r2SCAN+rVV10 run on β-Si₃N₄(0001) (OH: 6.0/nm², NH: 6.0/nm²), reaction O-H* + AlMe3 → O-AlMe2* + CH4 (first ligand exchange), lateral cell size 1.50 nm² (remark: one edge is a state of the slab's back) finished: lowest unoccupied energy level of the product slab with respect to vacuum, without any gaseous by-product = -1.53 eV